Calculated properties

HfO₂(-111) (monoclinic, hydroxylated, 2.3 terminal OH nm⁻² + 2.3 bridging OH nm⁻²), C atom (bonded to 3 H and C; one of 2 alike) of intact adsorbed Hf(MeCp)2Me(OMe), θ = 0.76 nm⁻² by r²SCAN ΔSCF on r²SCAN+rVV10 geometries (remark: its lab check passed, but had no case like this) → E_B(C 1s) (adsorbate-free surface E_vac = 0, calibrated to one experimental line) 289.80 eV
a-SiO₂ (4.1 OH/nm²), C atom (in a molecule with no bond to the surface; bonded to 3 H and O) of intact adsorbed MeOH, θ = 0.69 nm⁻² by HSE06 ΔSCF on r²SCAN+rVV10 geometries (remark: its lab check passed, but had no case like this; one small patch, and a learned potential made the glass; the surface is metastable, as it has a lower form) → E_B(C 1s) (adsorbate-free surface E_vac = 0, calibrated to one experimental line) 292.22 eV
bare Ru(0001), C atom (bonded to 3 H and N; one of 6 alike) of intact adsorbed SiH(NMe2)3, coverage 0.99 per nm² by r²SCAN ΔSCF on r²SCAN+rVV10 geometries (remark: its lab check passed, but had no case like this; at best metastable, as a reacted form is lower) → C 1s core-level binding energy (CLBE, Fermi-level reference, aligned to one measured peak) 285.87 eV
clean Mo(110), C atom (in CH2; bonded to 2 H, and to 3 Mo of the surface) of the adsorbed product of the step Me* → CH2* + H* (earlier: Me is adsorbed alone), θ = 0.89 nm⁻² by r²SCAN ΔSCF on r²SCAN+rVV10 geometries (remark: the product may have lower forms) → C 1s core-level binding energy (CLBE, Fermi-level reference, aligned to one measured peak) 283.34 eV
bare (010) surface of NiSi (space group Pnma, b < a and b < c), C atom (bonded to 3 H and C; one of 4 alike) of intact adsorbed SiH3(NiPr2), θ = 0.89 nm⁻² by PBEsol ΔSCF on r²SCAN+rVV10 geometries (remark: its lab check passed, but had no case like this; the thin slab distorts; the surface is metastable, as it has a lower form) → C 1s core-level binding energy (CLBE, Fermi-level reference, aligned to one measured peak) 284.64 eV
α-Al₂O₃ (0001) (hydroxylated, bridging OH: 15.3 nm⁻²), C atom (in CH3O3S, which has no bond to the surface; bonded to 3 H and S) of reacted MeSO3H (split into CH3O3S (with no bond to the surface) and H (on O)), θ = 0.73 nm⁻² by HSE06 ΔSCF on r²SCAN+rVV10 geometries (remark: its lab check passed, but had no case like this; other products may be lower) → E_B(C 1s) (adsorbate-free surface E_vac = 0, calibrated to one experimental line) 290.11 eV
Si(100)-(2×1), with one Cl on each dimer atom, C atom (in C4H10AlO; bonded to 3 H and C; one of 2 alike) of reacted AlMe2(OiPr) (split into C4H10AlClO (with Cl from the slab, with no bond to the surface) and CH3 (on Si)), coverage 0.85 per nm² by r²SCAN ΔSCF on r²SCAN+rVV10 geometries (remark: its lab check passed, but had no case like this; other products may be lower) → E_B(C 1s) (adsorbate-free surface E_vac = 0, calibrated to one experimental line) 289.43 eV
O-covered Ir(111) (0.25 ML, fcc sites, 2×2), C atom (bonded to O and 2 C, and to O of the surface) of intact adsorbed acetylacetone (enol), θ = 0.98 nm⁻² by PBEsol ΔSCF on r²SCAN+rVV10 geometries (remark: its lab check passed, but had no case like this; a bond of the surface opens) → C 1s core-level binding energy (CLBE, Fermi-level reference, aligned to one measured peak) 286.73 eV
bare a-InGaZnO₄ surface, C atom (bonded to 2 H and C, and to Ga of the surface) of intact adsorbed (3-dimethylaminopropyl)dimethylindium, θ = 0.86 nm⁻² by PBEsol ΔSCF on r²SCAN+rVV10 geometries (remark: its lab check passed, but had no case like this; one small patch, and a learned potential made the glass; partly dissociated, with a bond stretched by over 18%; at best metastable, as a reacted form is lower) → E_B(C 1s) (adsorbate-free surface E_vac = 0, calibrated to one experimental line) 289.35 eV
bare W(110), C atom (in CH3In; bonded to 3 H and In) of reacted InMe3 (split into CH3In (on W) and 2 × CH3 (on W)), coverage 0.88 per nm² by r²SCAN ΔSCF on r²SCAN+rVV10 geometries (remark: its lab check passed, but had no case like this; other products may be lower; a charge-transfer final state, so the main line may lie higher) → C 1s core-level binding energy (CLBE, Fermi-level reference, aligned to one measured peak) 283.54 eV